Computed values

When a free-standing 2D crystal of Na2ReI4Br2 is calculated with MACE-MPA-0 (machine-learned potential) (remark: doubtful: the cell and its end members may not have kept one structure), the mixing energy relative to isostructural Na2ReI6 and Na2ReBr6 sheets is -1.863 meV per atom.
When Cd4Se2STe (Amm2) is calculated with mBJ, the directional harmonic mean hole mass ⟨1/m_h*⟩⁻¹ is 0.396 m_0.
We ran HSE on W2Mo2Se7Te (Cm) and found that its calculated largest energy gap near the Fermi level is 1.384 eV and its calculated energy separation between the highest filled and lowest empty states is 1.384 eV.
When Bi at the Zn position (site 1 of 3) in MgZnO2 (Pmm2) (8.33% Bi) is calculated with GGA-PBEsol, the lattice constant a is 3.052 Å, the cell length b is 4.302 Å, the cell parameter along the c axis is 9.146 Å, the average distance from the dopant site to its 6 nearest neighbors is 2.302 Å and the change in average atomic volume is 4.812 %.
We ran GGA-PBE on a neutral vacant Pt site (site 2 of 3) in PdPtGe (P1) (27-atom cell, from the pure elements) and found that its energy of formation is 0.41 eV.
When MgZn2Te3 (P3m1) is calculated with GGA-PBEsol, the mean atomic volume is 29.7 Å³ per atom.
When the (11-20) surface of Ga2PAs (P3m1) (5.9 Å film) is calculated with GGA-PBEsol, the γ_surf is 0.72 J m⁻².
We ran GGA-PBE on V substituting for W in D019 WCo3 (P63/mmc) (1 in 6) and found that its lattice constant a is 5.091 Å, its cell parameter along the c axis is 4.085 Å, its average distance from the dopant site to its 12 nearest neighbors is 2.528 Å and its change in average atomic volume is -0.828 %.